Computed values

At the r2SCAN meta-GGA level, Mg2Al2Se5 (space group No. 164) (strained +4.5% in shear between [1-100] and [0001]) shows a reciprocal of the direction-averaged inverse hole effective mass of 0.700 m₀.

At the AM05 level, InAl2As3 (space group Cm) (Cm order) shows an E_form of -0.32 eV/atom.

At the r2SCAN meta-GGA level, Ti3HfNb2GeSi2 (space group Amm2) shows an E_form of -0.73 eV/atom.

According to v2-sregTM, BiVF6 (space group Fm-3m) has a DOS spin polarization near E_F of 100 % and a largest atomic spin magnetic moment of 1.842 μB.